Simulation summary

compound, case, functional, remark, Al 2p3/2 relative binding energy (substrate line set to zero) [eV]
bare α-Al2O3(0001), "surface Al atom (bonded to H and 3 O; 0.5 Å above the adsorbate-free surface's top heavy atom) beside reacted Si2H6 (split into H5Si2 (on O) and H (on Al)), coverage 0.73 per nm²", HSE06 ΔSCF on r2SCAN+rVV10 geometries, "its lab check passed, but had no case like this; other products may be lower", -0.18